Simulation summary

compound	symmetry	system	functional	remark	result
hydroxylated monoclinic HfO2(-111), with 2.3 terminal OH and 2.3 bridging OH per nm²	-	C atom (in C8H13HfO; bonded to 3 H and Hf, and to Hf of the surface) of the adsorbed product of the step O-H* + Hf(MeCp)2Me(OMe) → O-Hf(MeCp)Me(OMe)* + MeCpH, coverage 0.76 per nm²	PBEsol ΔSCF on r²SCAN+rVV10 geometries	not checked against measurements; the product may have lower forms	core-level C 1s binding-energy shift (relative to C bonded to 3 H and Hf in gaseous Hf(MeCp)2Me(OMe)) 0.12 eV
Si(100)-(2×1), with one H on each dimer atom	-	MoCl5 adsorbed on a full inhibitor layer of butylphosphonic acid (bound by BuPO3H2 + H* → PC4H10O3* + H2; 5.1 per nm²), 1.18 nm² cell, gas at 10 Pa	transition-state theory on optB88-vdW//r²SCAN+rVV10	not checked against measurements; with estimated vibrations	log10 of the equilibrium fractional coverage by the intact molecule, ignoring reactions (400 °C) -6.6
the reaction Al(CH3)3* → Al(CH3)2* + CH3* on Al/Rh-terminated RhAl(110)	-	-	r²SCAN+rVV10//rev-vdW-DF2	this method puts whole depositions too far uphill	reaction energy (each species adsorbed separately) -0.29 eV
Rh2Si	Pnma	jump of one host Rh atom into a neighboring Rh vacancy, 2.8 Å jump with fractional vector -0.37, 0, 0.27, from the 4c Rh site whose nearest neighbor is Si at 2.47 Å to the 4c Rh site whose nearest neighbor is Si at 2.39 Å	r²SCAN + a wind-force scattering model	this method missed its lab check; its sign is often wrong in transition metals	electron-wind coefficient K, the wind's effective charge times the resistivity (negative if pushed along the electron flow) (current along the jump) -120 μΩ cm; electron-wind coefficient K, the wind's effective charge times the resistivity (negative if pushed along the electron flow) (current along a) -119 μΩ cm; electron-wind coefficient K, the wind's effective charge times the resistivity (negative if pushed along the electron flow) (current along c) -121 μΩ cm
Pt3Lu5	P63/mcm, hexagonal	r²SCAN geometry	r²SCAN + Boltzmann transport with a constant relaxation time	this method missed its lab check on Hall coefficients for a constant mean free path; a component's sign depends on the scattering that is assumed	ordinary weak-field Hall coefficient at 295 K (negative if electron-like) (field along a) 2.52 ×10⁻¹⁰ m³/C; ordinary weak-field Hall coefficient at 295 K (negative if electron-like) (field along c) 0.765 ×10⁻¹⁰ m³/C; ordinary weak-field Hall coefficient at 295 K (negative if electron-like) (averaged over directions) 1.94 ×10⁻¹⁰ m³/C
Cp adsorbed on Al/Ni-terminated NiAl(110) precovered with 3.7 I per nm²	-	1.64 nm² surface supercell	RPBE//rev-vdW-DF2	the same calculation in rev-vdW-DF2 missed its lab check on clean surfaces; the clean surface's cell may differ in width	change in adsorption energy from the clean surface (positive if weaker) 0.04 eV
gaseous ReOF⁺	-	quartet, cation of: fluorooxorhenium	ωB97X-D3(BJ)	-	zero-point energy 0.131 eV
the gas-phase dissociation TaO2F⁺ → TaOF⁺ + O	-	-	ωB97M-V//ωB97X-D3(BJ)	not checked against measurements	dissociation energy at 0 K 4.34 eV
amorphous InGaZnO4 (cooled at 3 K/ps)	-	Zn atom (bonded to 4 O; 2.71 Å from the defect) at an O vacancy (charge +2; the missing O was bonded to 1 Ga and 2 Zn; nearest metals Ga at 2.0 Å, Zn at 2.1 Å, Zn at 2.7 Å, Ga at 3.1 Å and Ga at 3.1 Å)	r²SCAN	not checked against measurements; a learned potential made the glass; the structure isn't a minimum in HSE06; includes a lasting rearrangement of the glass; without the cell's charged background, about 0.2 eV higher per unit of positive charge; with the core hole its sign may differ	initial-state Zn 1s binding-energy shift (relative to its element's mean in the defect-free film) -0.01 eV; initial-state Zn 1s binding-energy shift (relative to the same atom without the defect) -0.25 eV
a free-standing (001) film of 5 cation layers cut from α-PbO2-type (Pbcn) TiO2	-	indexed on a 4.5 × 5.5 × 4.9 Å cell, bare	r²SCAN+rVV10	not checked against measurements; these methods wrongly put other TiO2 phases below rutile	energy relative to the bulk rutile (P42/mnm) phase 464.2 meV per cation; energy of the crystal that it was cut from relative to the bulk rutile (P42/mnm) phase -26.6 meV per cation
OH-terminated amorphous SiO2 (4.1 OH nm⁻²)	-	reaction O-H* + AlMe2(OiPr) → O-AlMe2* + iPrOH (AlMe2(OiPr) = isopropoxodimethylaluminium) at a full inhibitor layer of acetic acid (bound by AcOH + OH* → C2H3O2* + H2O; 3.4 per nm²), less one molecule per cell,, 1.45 nm² slab cell, gas phase at 10 Pa	transition-state theory on rev-vdW-DF2//r²SCAN+rVV10	not checked against measurements; one patch of a glass that a learned potential made; the slab has a lower form; with estimated vibrations	Arrhenius activation energy of the reaction from the adsorbed state (250 °C) 0.38 eV; log10 of the rate constant of the reaction from the adsorbed state in s⁻¹ (250 °C) 9.4; log10 of the reverse rate constant in s⁻¹ (250 °C) 4.9; Arrhenius activation energy of desorption of the gaseous product (250 °C) 0.90 eV; log10 of the rate constant of desorption of the gaseous product in s⁻¹ (250 °C) 8.4; log10 of the reaction probability per collision (250 °C) -0.1
single Pd atom on unsupported 1H-phase MoTe2 monolayer with one Mo atom removed	-	-	HSE06+rVV10 on r²SCAN+rVV10 geometries	not checked against measurements; leaving the opening costs more	barrier to pass through the sheet from its deepest site 3.05 eV
L12 Rh3V	-	-	PBEsol	not checked against measurements	squared Drude plasma energy 31.3 eV²
oxygen vacancy in a stack of (001)-oriented monoclinic HfO2 between two Ti3AlC(001) electrodes	-	in monoclinic HfO2, 6.9 Å from the outermost electrode layer at interface 1, site with 4 Hf nearest neighbours, areal density 7.5×10¹³ cm⁻²	r²SCAN	one site in one model; not checked against measurements	formation energy at the electrode's Fermi level (against O2 molecules) 6.73 eV; scavenging energy to move this site's O into the electrode (negative if favourable) (between the electrode's inner atoms) 2.57 eV; scavenging energy to move this site's O into the electrode (negative if favourable) (in a vacancy of C that the electrode already has) 1.11 eV; energy to move this site's O to the nearer interface (negative if favourable) 1.15 eV
zinc-blende indium monophosphide	-	As substitutional on P (AsP), defect conc. 1E20/cm³, charge 0	PBEsol (partly with r²SCAN force constants) + T-matrix and Boltzmann transport	the same calculation in r2SCAN missed its lab check	lattice thermal conductivity at 300 K (with only the defect's mass change) 39.3 W/(m K); lattice thermal conductivity at 300 K (with only the defect's force-constant change) 47.5 W/(m K)
wurtzite aluminium nitride	P63mc, hexagonal	Ge substitutional on N (GeN), N↑ − N↓ equivalent to 2 μB at q = +3 and 3 μB at q = +2	HSE06	one charge is never the lowest (negative U); a lower electronic state was found; such values missed their lab check	relaxation energy (charge +3, from the geometry of charge +2) 0.98 eV; relaxation energy (charge +2, from the geometry of charge +3) 2.62 eV